DFT results

## SnSr₃Se₄ (Pm3̄m, cubic)
PBE0 results
remark: doubtful: it includes the strain energy of another functional's geometry
mixing energy relative to SnSe and SrSe in the Fm3̄m structure: 41.84 meV per atom

## SnSrSe₂ (P4/mmm, tetragonal)
PBEsol results
remark: doubtful: the cell and its end members may not have kept one structure
mixing energy relative to SnSe and SrSe in the Fm3̄m structure: 21.44 meV per atom